Relaxed structures from a DFT study of F on O's site next to Sr on La's site in La2O3 (P-3m1)

They can include metastable forms and reference structures, such as a clean host or a free molecule. Learned potentials proposed many of the starting structures, and made any amorphous part.

A periodic cell (FLa47O71Sr), relaxed in HSE06:
120
Lattice="0 13.5758 0 11.757 -6.7879 0 0 -6.7879 -12.2783" pbc="T T T"
O 11.698 -11.309 -11.377
O 5.877 -7.914 -11.39
O 9.795 -7.928 -11.386
O 3.989 -4.488 -11.4
O 7.849 -4.523 -11.378
O 1.969 -1.137 -11.399
O 5.886 -1.128 -11.379
O 9.837 -1.107 -11.351
O 0.001 2.246 -11.404
O 3.908 2.263 -11.385
O 7.819 2.274 -11.395
O 1.93 5.607 -11.377
Sr 2 -5.631 -10.751
La 9.746 1.179 -10.771
La 0.014 4.458 -10.777
La 7.827 -9.038 -10.73
La 9.798 -5.673 -10.729
La 5.882 -5.65 -10.734
La 0.01 -2.278 -10.736
La 3.926 -2.268 -10.739
La 7.852 -2.256 -10.721
La 1.963 1.113 -10.73
La 5.858 1.137 -10.724
La 3.906 4.536 -10.731
O 9.8 -10.176 -9.195
O 7.859 -6.792 -9.199
O 5.888 -3.386 -9.188
O 9.795 -3.386 -9.203
O 0.006 0.027 -9.209
O 3.919 0.019 -9.198
O 7.839 -0.013 -9.201
F 11.739 -0.014 -9.209
O 1.961 3.386 -9.195
O 5.892 3.377 -9.205
O 3.988 -6.868 -9.128
O 1.93 -3.286 -9.131
La 9.783 -7.898 -7.684
La 3.909 -4.525 -7.71
La 7.829 -4.537 -7.687
La 9.742 -1.171 -7.662
La 1.964 -1.125 -7.684
La 5.869 -1.142 -7.687
La 3.932 2.238 -7.677
La 0.012 2.273 -7.688
La 7.849 2.258 -7.697
La 2.05 5.622 -7.673
La 5.878 5.657 -7.692
La 0.01 9.153 -7.671
O 9.844 1.112 -7.084
O 0.012 4.568 -7.074
O 1.924 7.906 -7.096
O 11.744 -9.012 -6.998
O 5.875 -5.652 -7.031
O 9.802 -5.641 -7.025
O 3.919 -2.262 -7.021
O 7.832 -2.275 -7.016
O 1.964 1.146 -7.007
O 5.89 1.119 -7.025
O 3.937 4.492 -6.999
O 7.847 4.517 -7.032
O 3.901 -4.532 -5.28
O 9.79 -1.141 -5.262
O 7.862 2.247 -5.268
O 1.988 5.66 -5.27
O 0.003 9.081 -5.263
O 9.783 -7.905 -5.239
O 7.831 -4.532 -5.239
O 1.96 -1.119 -5.22
O 5.883 -1.143 -5.246
O 3.933 2.247 -5.219
O 0.006 2.283 -5.247
O 5.882 5.657 -5.243
La 11.749 -9.021 -4.562
La 5.862 -5.66 -4.597
La 9.801 -5.645 -4.583
La 3.916 -2.262 -4.585
La 7.835 -2.272 -4.572
La 1.965 1.144 -4.568
La 5.896 1.114 -4.583
La 9.812 1.126 -4.609
La 0.02 4.538 -4.598
La 3.932 4.514 -4.562
La 7.838 4.515 -4.594
La 1.956 7.924 -4.609
O 11.709 -6.798 -3.074
O 5.871 -3.408 -3.072
O 9.784 -3.381 -3.077
O 3.967 -0.028 -3.074
O 7.856 -0.003 -3.085
O 1.958 3.448 -3.106
O 5.92 3.4 -3.073
O 9.792 3.384 -3.076
O 0.004 6.8 -3.111
O 3.916 6.806 -3.082
O 1.964 10.153 -3.075
O 7.826 6.785 -3.046
La 7.812 -4.521 -1.571
La 5.869 -1.128 -1.555
La 9.791 -1.142 -1.555
La 7.854 2.267 -1.551
La 1.97 5.652 -1.561
La 9.798 5.668 -1.551
La 0.003 9.032 -1.578
La 3.906 9.049 -1.554
La 11.756 -4.527 -1.528
La 1.961 -1.123 -1.525
La 3.938 2.261 -1.537
La 5.899 5.664 -1.548
O 1.97 1.143 -1.001
O 9.768 -5.649 -0.897
O 3.916 -2.261 -0.893
O 7.833 -2.262 -0.899
O 5.901 1.128 -0.902
O 9.803 1.119 -0.897
O 0.005 4.529 -0.904
O 3.931 4.537 -0.916
O 7.858 4.532 -0.871
O 11.746 4.502 -0.911
O 1.955 7.911 -0.896
O 5.867 7.921 -0.886

A periodic cell (FLa47O71Sr, charge -2), relaxed in HSE06:
120
Lattice="0 13.5758 0 11.757 -6.7879 0 0 -6.7879 -12.2783" pbc="T T T"
O 11.702 -11.261 -11.393
O 5.901 -7.924 -11.37
O 9.792 -7.936 -11.388
O 3.975 -4.473 -11.393
O 7.813 -4.529 -11.386
O 1.96 -1.11 -11.379
O 5.885 -1.148 -11.388
O 9.776 -1.137 -11.37
O 7.864 2.26 -11.386
O 11.635 -4.59 -11.346
O 4.043 2.198 -11.346
F 1.96 5.824 -11.306
La 1.96 1.247 -10.801
La 0.007 4.444 -10.75
La 7.833 -9.065 -10.725
La 5.845 -5.667 -10.731
La 9.744 -5.688 -10.718
La 7.844 -2.277 -10.725
La 0.01 -2.24 -10.731
La 3.911 -2.24 -10.731
La 5.934 1.1 -10.719
La 9.833 1.121 -10.731
La 3.913 4.444 -10.75
Sr 1.96 -5.503 -10.64
O 9.788 -10.183 -9.168
O 7.834 -6.79 -9.189
O 11.7 -6.806 -9.155
O 5.89 -3.395 -9.167
O 9.811 -3.399 -9.228
O 1.96 -3.298 -9.16
O 3.977 -0.018 -9.155
O 7.844 -0.002 -9.189
O 1.96 3.441 -9.223
O 5.867 3.389 -9.227
O 3.972 -6.819 -9.141
O 11.705 -0.03 -9.141
La 9.793 -7.918 -7.69
La 3.923 -4.52 -7.676
La 7.821 -4.526 -7.677
La 11.749 -4.545 -7.695
La 1.96 -1.134 -7.706
La 5.885 -1.13 -7.69
La 9.827 -1.123 -7.706
La 3.928 2.243 -7.695
La 7.856 2.262 -7.677
La 11.755 2.268 -7.676
La 1.96 5.662 -7.711
La 5.85 5.665 -7.706
O 11.746 -9.051 -7.011
O 5.87 -5.646 -7.007
O 9.786 -5.645 -7.021
O 3.931 -2.263 -7.011
O 7.856 -2.272 -7.037
O 1.96 1.133 -7.044
O 5.891 1.142 -7.021
O 9.808 1.141 -7.007
O 0.004 4.505 -7.032
O 3.916 4.505 -7.032
O 7.822 4.516 -7.037
O 1.96 7.928 -7.031
O 9.774 -7.912 -5.264
O 5.903 -1.124 -5.264
O 9.809 -1.126 -5.258
O 0.003 2.247 -5.256
O 3.917 2.247 -5.256
O 1.96 5.655 -5.271
O 5.868 5.662 -5.258
O 3.907 -4.524 -5.229
O 7.826 -4.53 -5.241
O 1.96 -1.13 -5.247
O 7.851 2.258 -5.241
O 0.013 9.052 -5.229
La 11.736 -9.03 -4.587
La 5.859 -5.658 -4.561
La 9.802 -5.653 -4.585
La 7.855 -2.268 -4.598
La 3.941 -2.242 -4.587
La 1.96 1.118 -4.574
La 5.875 1.135 -4.585
La 9.818 1.13 -4.561
La 0 4.518 -4.596
La 3.92 4.518 -4.596
La 7.822 4.52 -4.598
La 1.96 7.894 -4.576
O 11.712 -6.809 -3.137
O 5.904 -3.354 -3.092
O 9.79 -3.39 -3.11
O 3.965 -0.021 -3.137
O 7.872 0.002 -3.074
O 1.96 3.376 -3.087
O 5.887 3.398 -3.109
O 9.773 3.434 -3.093
O 0.005 6.737 -3.125
O 3.915 6.737 -3.125
O 7.805 6.79 -3.074
O 1.96 10.235 -3.044
La 7.823 -4.522 -1.554
La 1.96 -1.242 -1.563
La 5.929 -1.116 -1.562
La 9.819 -1.121 -1.556
La 7.854 2.266 -1.554
La 1.96 5.619 -1.567
La 5.858 5.667 -1.556
La 9.748 5.672 -1.561
La 0.022 2.233 -1.521
La 3.898 2.233 -1.521
La 0.085 9.127 -1.478
La 3.835 9.127 -1.478
O 1.96 1.072 -0.966
O 9.791 -5.65 -0.91
O 7.867 -2.272 -0.892
O 4.026 -2.16 -0.887
O 5.887 1.137 -0.91
O 9.801 1.134 -0.915
O 0 4.516 -0.905
O 3.92 4.516 -0.905
O 7.811 4.516 -0.892
O 11.651 4.628 -0.887
O 1.96 7.808 -0.949
O 5.876 7.922 -0.915

A periodic cell (FLa47O71Sr), relaxed in DD-r2SCAN (22.5% exact exchange):
120
Lattice="0 13.59 0 11.7693 -6.795 0 0 -6.795 -12.2225" pbc="T T T"
O 11.711 -11.323 -11.311
O 5.882 -7.924 -11.338
O 9.804 -7.934 -11.332
O 3.991 -4.493 -11.346
O 7.854 -4.529 -11.326
O 1.969 -1.136 -11.344
O 5.889 -1.13 -11.328
O 9.845 -1.106 -11.287
O 0 2.251 -11.346
O 3.913 2.266 -11.332
O 7.827 2.276 -11.34
O 1.928 5.616 -11.313
La 7.835 -9.047 -10.678
La 5.884 -5.657 -10.681
La 9.806 -5.677 -10.675
Sr 2.003 -5.635 -10.691
La 0.009 -2.277 -10.681
La 3.926 -2.27 -10.686
La 7.854 -2.261 -10.668
La 1.965 1.117 -10.677
La 5.864 1.137 -10.672
La 9.756 1.181 -10.711
La 0.011 4.465 -10.715
La 3.909 4.542 -10.678
O 9.803 -10.181 -9.156
O 7.861 -6.799 -9.158
O 5.894 -3.388 -9.15
O 9.8 -3.395 -9.163
O 0.005 0.024 -9.165
O 3.922 0.018 -9.157
O 7.837 -0.01 -9.16
F 11.752 -0.011 -9.167
O 1.966 3.385 -9.155
O 5.895 3.385 -9.163
O 3.992 -6.864 -9.096
O 1.941 -3.296 -9.098
La 9.794 -7.907 -7.656
La 3.911 -4.529 -7.686
La 7.835 -4.54 -7.659
La 1.966 -1.124 -7.655
La 5.873 -1.139 -7.659
La 0.01 2.273 -7.66
La 7.853 2.263 -7.668
La 2.048 5.63 -7.651
La 5.885 5.664 -7.663
La 0.01 9.158 -7.651
La 9.751 -1.171 -7.641
La 3.933 2.245 -7.649
O 9.853 1.113 -7.066
O 0.01 4.575 -7.057
O 1.924 7.913 -7.072
O 11.757 -9.026 -6.976
O 5.879 -5.656 -7.003
O 9.81 -5.647 -6.998
O 3.922 -2.263 -6.995
O 7.838 -2.275 -6.991
O 1.965 1.148 -6.98
O 5.893 1.124 -6.996
O 3.939 4.503 -6.975
O 7.854 4.523 -7.003
O 3.901 -4.536 -5.254
O 9.796 -7.913 -5.213
O 7.838 -4.534 -5.21
O 1.959 -1.12 -5.196
O 5.887 -1.141 -5.217
O 9.799 -1.141 -5.24
O 0.004 2.286 -5.224
O 3.934 2.254 -5.192
O 7.87 2.251 -5.242
O 1.986 5.665 -5.246
O 5.887 5.665 -5.214
O 0.002 9.088 -5.24
La 5.866 -5.663 -4.572
La 9.81 -5.65 -4.557
La 3.917 -2.264 -4.56
La 5.899 1.12 -4.557
La 9.82 1.127 -4.587
La 0.016 4.542 -4.575
La 7.847 4.523 -4.567
La 1.956 7.931 -4.587
La 11.762 -9.034 -4.538
La 7.841 -2.272 -4.548
La 1.966 1.145 -4.54
La 3.935 4.522 -4.538
O 11.726 -6.8 -3.056
O 5.871 -3.409 -3.061
O 9.799 -3.384 -3.065
O 3.959 -0.023 -3.062
O 7.866 -0.001 -3.073
O 1.954 3.446 -3.089
O 5.925 3.404 -3.061
O 9.804 3.389 -3.063
O 0.001 6.803 -3.096
O 3.916 6.813 -3.071
O 1.96 10.168 -3.064
O 7.839 6.793 -3.037
La 7.822 -4.527 -1.57
La 5.874 -1.13 -1.556
La 9.802 -1.141 -1.554
La 7.86 2.269 -1.551
La 1.968 5.66 -1.56
La 0.001 9.045 -1.575
La 3.909 9.06 -1.554
La 1.959 -1.12 -1.521
La 0 2.264 -1.524
La 3.938 2.263 -1.537
La 5.902 5.669 -1.549
La 9.807 5.675 -1.547
O 1.971 1.144 -0.993
O 9.778 -5.654 -0.894
O 3.917 -2.261 -0.894
O 7.841 -2.265 -0.904
O 5.905 1.127 -0.907
O 9.813 1.123 -0.897
O 0.003 4.534 -0.9
O 3.931 4.543 -0.92
O 7.865 4.537 -0.873
O 11.756 4.51 -0.907
O 1.955 7.922 -0.897
O 5.874 7.929 -0.891

A periodic cell (FLa47O71Sr, charge -2), relaxed in DD-r2SCAN (22.5% exact exchange):
120
Lattice="0 13.59 0 11.7693 -6.795 0 0 -6.795 -12.2225" pbc="T T T"
O 11.714 -11.271 -11.332
O 5.905 -7.931 -11.313
O 9.802 -7.941 -11.33
O 11.644 -4.59 -11.28
O 3.977 -4.476 -11.332
O 7.82 -4.531 -11.326
O 1.961 -1.108 -11.322
O 5.889 -1.146 -11.33
O 9.786 -1.136 -11.313
O 4.048 2.205 -11.28
O 7.872 2.265 -11.326
F 1.962 5.835 -11.253
La 7.841 -9.071 -10.668
La 5.848 -5.671 -10.674
La 9.753 -5.691 -10.662
La 7.851 -2.276 -10.668
La 0.009 -2.241 -10.674
La 3.913 -2.241 -10.674
La 5.938 1.104 -10.662
La 9.843 1.124 -10.674
La 1.961 1.249 -10.742
La 0.012 4.458 -10.699
La 3.911 4.458 -10.699
Sr 1.961 -5.512 -10.587
O 9.813 -3.397 -9.174
O 5.879 3.398 -9.174
O 1.961 3.451 -9.17
O 9.799 -10.187 -9.126
O 3.963 -6.828 -9.108
O 7.839 -6.798 -9.145
O 11.722 -6.809 -9.114
O 5.893 -3.392 -9.126
O 1.961 -3.304 -9.116
O 3.97 -0.014 -9.114
O 7.853 -0.003 -9.145
O 11.728 -0.033 -9.109
La 9.803 -7.924 -7.657
La 11.761 -4.543 -7.665
La 1.961 -1.127 -7.674
La 5.889 -1.129 -7.656
La 9.834 -1.124 -7.674
La 3.93 2.252 -7.665
La 1.961 5.673 -7.679
La 5.858 5.671 -7.674
La 3.922 -4.521 -7.649
La 7.829 -4.528 -7.647
La 7.863 2.267 -7.647
La 0 9.069 -7.649
O 11.759 -9.056 -6.982
O 5.873 -5.651 -6.983
O 9.796 -5.65 -6.993
O 3.933 -2.261 -6.982
O 7.86 -2.27 -7.003
O 1.961 1.141 -7.012
O 5.896 1.145 -6.993
O 9.819 1.144 -6.983
O 0.003 4.515 -6.999
O 3.92 4.515 -6.999
O 7.831 4.525 -7.003
O 1.961 7.94 -6.999
O 9.786 -7.918 -5.23
O 3.911 -4.524 -5.204
O 7.834 -4.531 -5.213
O 1.961 -1.128 -5.216
O 5.906 -1.123 -5.229
O 9.817 -1.125 -5.226
O 0 2.255 -5.227
O 3.922 2.255 -5.227
O 7.858 2.264 -5.213
O 1.961 5.665 -5.233
O 5.874 5.67 -5.226
O 0.011 9.066 -5.204
La 11.751 -9.04 -4.558
La 9.811 -5.655 -4.557
La 7.861 -2.266 -4.569
La 3.941 -2.245 -4.558
La 5.881 1.14 -4.557
La -0.001 4.525 -4.567
La 3.923 4.525 -4.567
La 7.831 4.529 -4.569
La 5.863 -5.659 -4.534
La 1.961 1.124 -4.544
La 9.828 1.136 -4.534
La 1.961 7.912 -4.545
O 11.729 -6.805 -3.114
O 5.906 -3.363 -3.076
O 9.801 -3.393 -3.09
O 3.962 -0.01 -3.114
O 7.877 0.007 -3.058
O 1.961 3.378 -3.07
O 5.891 3.402 -3.09
O 9.786 3.432 -3.076
O 0 6.758 -3.101
O 3.923 6.759 -3.101
O 7.815 6.802 -3.058
O 1.961 10.239 -3.042
La 1.961 -1.235 -1.556
La 5.934 -1.113 -1.558
La 9.829 -1.119 -1.552
La 1.961 5.629 -1.563
La 5.862 5.676 -1.552
La 9.757 5.682 -1.558
La 7.831 -4.523 -1.55
La 0.021 2.236 -1.517
La 3.901 2.236 -1.517
La 7.861 2.272 -1.55
La 0.082 9.135 -1.473
La 3.84 9.135 -1.473
O 1.961 1.075 -0.953
O 9.8 -5.653 -0.905
O 7.874 -2.271 -0.891
O 4.03 -2.158 -0.893
O 5.892 1.141 -0.905
O 9.81 1.139 -0.909
O -0.001 4.523 -0.904
O 3.923 4.523 -0.904
O 7.818 4.524 -0.891
O 11.662 4.637 -0.893
O 1.961 7.817 -0.947
O 5.882 7.934 -0.909

A periodic cell (FLa47O71Sr), relaxed in r2SCAN:
120
Lattice="0 13.632 0 11.8057 -6.816 0 0 -6.816 -12.2535" pbc="T T T"
O 9.833 -7.958 -11.361
O 5.899 -7.948 -11.366
O 4.003 -4.507 -11.375
O 7.879 -4.542 -11.355
O 1.975 -1.141 -11.372
O 5.908 -1.133 -11.357
O 0.001 2.258 -11.375
O 3.925 2.272 -11.362
O 7.851 2.283 -11.369
O 11.746 -11.356 -11.342
O 9.876 -1.109 -11.316
O 1.936 5.632 -11.343
La 7.858 -9.075 -10.703
Sr 2.008 -5.654 -10.717
La 5.903 -5.674 -10.707
La 9.836 -5.694 -10.7
La 0.007 -2.283 -10.707
La 3.94 -2.278 -10.711
La 7.879 -2.267 -10.694
La 1.971 1.12 -10.702
La 5.883 1.14 -10.697
La 9.787 1.186 -10.736
La 0.012 4.479 -10.741
La 3.921 4.554 -10.703
O 9.833 -10.211 -9.179
O 7.885 -6.819 -9.182
O 5.912 -3.399 -9.174
O 9.831 -3.406 -9.187
O 0.005 0.024 -9.19
O 3.935 0.017 -9.181
O 7.861 -0.01 -9.184
F 11.796 -0.007 -9.193
O 1.974 3.394 -9.178
O 5.912 3.395 -9.188
O 4.001 -6.884 -9.116
O 1.947 -3.31 -9.118
La 9.824 -7.932 -7.678
La 7.86 -4.554 -7.68
La 3.923 -4.543 -7.707
La 9.782 -1.174 -7.662
La 1.972 -1.128 -7.677
La 5.891 -1.143 -7.68
La 0.01 2.28 -7.681
La 3.945 2.252 -7.67
La 7.878 2.27 -7.69
La 2.054 5.648 -7.672
La 5.902 5.683 -7.685
La 0.011 9.186 -7.671
O 9.884 1.116 -7.083
O 0.011 4.589 -7.075
O 1.93 7.938 -7.087
O 11.793 -9.053 -6.994
O 5.898 -5.674 -7.021
O 9.84 -5.665 -7.017
O 3.935 -2.27 -7.012
O 7.863 -2.282 -7.009
O 5.912 1.128 -7.014
O 1.971 1.15 -6.998
O 3.952 4.516 -6.992
O 7.877 4.538 -7.021
O 3.913 -4.55 -5.266
O 9.829 -1.145 -5.254
O 7.894 2.258 -5.255
O 1.993 5.682 -5.259
O 0.001 9.117 -5.253
O 9.826 -7.938 -5.226
O 7.862 -4.548 -5.224
O 1.965 -1.124 -5.209
O 5.906 -1.145 -5.23
O 0.004 2.293 -5.237
O 3.946 2.26 -5.205
O 5.905 5.683 -5.227
La 5.885 -5.68 -4.582
La 9.84 -5.668 -4.567
La 3.929 -2.271 -4.57
La 7.866 -2.279 -4.558
La 5.918 1.124 -4.566
La 9.851 1.131 -4.597
La 7.871 4.536 -4.577
La 0.016 4.556 -4.585
La 1.962 7.956 -4.596
La 11.797 -9.062 -4.548
La 1.971 1.148 -4.55
La 3.947 4.535 -4.547
O 11.762 -6.821 -3.065
O 5.89 -3.42 -3.068
O 9.829 -3.394 -3.073
O 3.971 -0.023 -3.068
O 7.891 -0.001 -3.081
O 5.944 3.415 -3.07
O 9.834 3.399 -3.071
O 1.96 3.456 -3.097
O 0.001 6.824 -3.105
O 3.928 6.834 -3.078
O 1.966 10.199 -3.071
O 7.864 6.814 -3.043
La 7.845 -4.541 -1.576
La 5.892 -1.134 -1.561
La 9.832 -1.145 -1.56
La 7.885 2.276 -1.558
La 1.975 5.677 -1.566
La 5.92 5.686 -1.555
La 9.837 5.693 -1.552
La 0.001 9.073 -1.581
La 3.921 9.087 -1.56
La 1.965 -1.124 -1.527
La 0 2.272 -1.53
La 3.95 2.27 -1.542
O 1.977 1.148 -0.993
O 9.808 -5.671 -0.896
O 3.929 -2.269 -0.897
O 7.864 -2.271 -0.906
O 5.924 1.131 -0.909
O 9.843 1.126 -0.899
O 0.003 4.549 -0.903
O 11.792 4.524 -0.909
O 3.944 4.556 -0.922
O 7.89 4.552 -0.876
O 1.961 7.946 -0.9
O 5.892 7.953 -0.893

A periodic cell (FLa47O71Sr, charge -2), relaxed in r2SCAN:
120
Lattice="0 13.632 0 11.8057 -6.816 0 0 -6.816 -12.2535" pbc="T T T"
O 11.75 -11.308 -11.362
O 9.834 -7.966 -11.36
O 3.99 -4.492 -11.362
O 7.846 -4.543 -11.355
O 5.906 -1.15 -11.36
O 7.895 2.274 -11.355
O 5.922 -7.956 -11.339
O 11.693 -4.599 -11.321
O 1.967 -1.112 -11.347
O 9.818 -1.14 -11.338
O 4.047 2.218 -11.321
F 1.967 5.832 -11.297
La 1.967 1.236 -10.754
La 7.868 -9.097 -10.694
La 5.871 -5.686 -10.7
La 9.792 -5.704 -10.691
La 0.008 -2.251 -10.7
La 3.926 -2.251 -10.7
La 7.872 -2.281 -10.694
La 11.802 -2.34 -10.71
La 5.948 1.112 -10.691
La 9.869 1.13 -10.7
La 3.938 4.476 -10.71
Sr 1.967 -5.543 -10.621
O 9.827 -10.219 -9.154
O 7.867 -6.816 -9.168
O 5.914 -3.403 -9.153
O 9.851 -3.405 -9.205
O 7.873 0 -9.168
O 5.889 3.411 -9.205
O 1.967 3.458 -9.194
O 3.974 -6.853 -9.134
O 11.761 -6.823 -9.143
O 1.967 -3.322 -9.139
O 3.979 -0.007 -9.143
O 11.766 -0.036 -9.134
La 9.832 -7.946 -7.679
La 11.801 -4.555 -7.684
La 3.933 -4.536 -7.673
La 7.854 -4.542 -7.668
La 1.967 -1.133 -7.696
La 5.908 -1.13 -7.679
La 9.863 -1.126 -7.692
La 3.939 2.261 -7.684
La 7.886 2.274 -7.668
La 1.967 5.687 -7.698
La 5.878 5.69 -7.692
La 0.002 9.096 -7.673
O 11.793 -9.085 -7.005
O 5.893 -5.667 -7.002
O 9.827 -5.666 -7.009
O 3.947 -2.269 -7.005
O 7.885 -2.277 -7.022
O 11.804 -2.285 -7.014
O 1.967 1.139 -7.028
O 9.847 1.149 -7.002
O 5.913 1.15 -7.009
O 3.936 4.531 -7.014
O 7.855 4.539 -7.022
O 1.967 7.963 -7.018
O 9.817 -7.942 -5.244
O 3.927 -4.54 -5.221
O 7.859 -4.543 -5.223
O 1.967 -1.13 -5.231
O 5.923 -1.126 -5.244
O 9.847 -1.128 -5.235
O -0.001 2.262 -5.235
O 3.936 2.262 -5.235
O 7.881 2.273 -5.223
O 1.967 5.683 -5.245
O 5.893 5.688 -5.235
O 0.007 9.092 -5.221
La 11.789 -9.071 -4.572
La 9.839 -5.674 -4.565
La 3.951 -2.255 -4.572
La 7.884 -2.271 -4.576
La 1.967 1.129 -4.557
La 5.901 1.142 -4.565
La 0.001 4.54 -4.574
La 3.933 4.54 -4.574
La 7.856 4.545 -4.576
La 1.967 7.94 -4.557
La 5.882 -5.676 -4.544
La 9.858 1.14 -4.545
O 11.774 -6.836 -3.115
O 5.914 -3.374 -3.079
O 9.831 -3.403 -3.094
O 3.966 -0.02 -3.115
O 7.895 0.004 -3.066
O 1.967 3.393 -3.077
O 5.91 3.413 -3.093
O 9.826 3.442 -3.079
O 0.003 6.789 -3.103
O 3.932 6.789 -3.104
O 7.845 6.82 -3.066
O 1.967 10.269 -3.05
La 7.859 -4.54 -1.555
La 1.967 -1.221 -1.58
La 5.941 -1.123 -1.559
La 9.855 -1.124 -1.557
La 7.881 2.276 -1.555
La 1.967 5.657 -1.565
La 5.886 5.692 -1.557
La 9.799 5.693 -1.559
La 0.021 2.249 -1.523
La 3.914 2.249 -1.523
La 0.07 9.156 -1.49
La 3.865 9.156 -1.49
O 1.967 1.081 -0.956
O 9.834 -5.672 -0.908
O 7.895 -2.28 -0.894
O 11.804 -2.276 -0.907
O 4.025 -2.173 -0.88
O 5.907 1.144 -0.908
O 9.841 1.143 -0.915
O 3.936 4.54 -0.907
O 7.845 4.535 -0.894
O 11.715 4.643 -0.881
O 1.967 7.856 -0.935
O 5.899 7.959 -0.916
